{"formula": "CdHfF6", "sg": "R-3", "xc": "HSE06", "computed smallest direct gap [eV]": 8.463}
{"formula": "Ga4PAsSb2", "sg": "Amm2", "case": "at 1 GPa", "xc": "B3PW91", "computed smallest direct gap [eV]": 1.098}